First-principles data

r2SCAN+rVV10 gives cubic ScSb(100) on cubic CrN(100) (remark: this method failed a lab check: work of separation) a work of separation of 1.47 J m⁻².
r2SCAN+rVV10 predicts that cubic LaPd3(100) on trigonal SrZn2P2(0001) (remark: this method failed a lab check: work of separation) has a work of separation of 2.12 J m⁻².
r2SCAN+rVV10 predicts that Fe(110) deposited on Mo-ended A15-type Mo3Si(001) has a work of separation of 3.82 J m⁻², a work of adhesion (lesser of the work of separation and twice the metal surface energy) of 3.82 J m⁻², a Young contact angle θY of 70 deg and an interface spacing of -0.11 Å.
r2SCAN+rVV10 gives face-centered cubic Au(111) on orthorhombic SrCaGe(100) (remark: this method failed a lab check: work of separation) a work of separation of 1.87 J m⁻².
r2SCAN+rVV10 gives Au(111) deposited on ruthenium diboride-type RuB2(110) a work of separation of 2.53 J m⁻², a Young contact angle θY of 0 deg and an interface spacing of 2.10 Å.
r2SCAN+rVV10 predicts that sodalite-type Ca4Al6O13(100) on tetragonal Ba2ZrO4(001) has a work of separation of 1.25 J m⁻², a minimum atom–atom distance between film and substrate of 1.78 Å and a potential step due to the interface dipole of 1.36 eV.
r2SCAN+rVV10 predicts that Cu(001) on CoSi2(111) (fluorite structure) has a work of separation of 3.19 J m⁻², a work of adhesion (lesser of the work of separation and twice the metal surface energy) of 3.19 J m⁻², a Young contact angle θY of 55 deg and an interface spacing of 1.74 Å.
r2SCAN+rVV10 gives Cr(110) deposited on N-ended δ-MoN-type MoN(11−20) (remark: this method failed its lab check) a work of separation of 3.75 J m⁻², a work of adhesion (lesser of the work of separation and twice the metal surface energy) of 3.75 J m⁻² and a Young contact angle θY of 79 deg.
r2SCAN+rVV10 predicts that I-42d AgInS2(101) on P-4m2 InGaSb2(100) [zincblende (110)] has a work of separation of 0.74 J m⁻², a minimum atom–atom distance between film and substrate of 2.56 Å and a potential step due to the interface dipole of 0.84 eV.
r2SCAN+rVV10 gives cubic TiN(100) on cubic Sc3InN(100) a work of separation of 1.51 J m⁻², a minimum atom–atom distance between film and substrate of 2.32 Å and an interfacial contact potential of -0.58 eV.
r2SCAN+rVV10 predicts that Pbca ZnSb(010) on Immm CsS(101) has a work of separation of 0.18 J m⁻², a minimum atom–atom distance between film and substrate of 3.73 Å and a potential step due to the interface dipole of 1.34 eV.
r2SCAN+rVV10 predicts that I41md TaAs(103) on C2/m Sb2AsS2(20-1) (remark: this method failed a lab check: work of separation) has a work of separation of 0.48 J m⁻².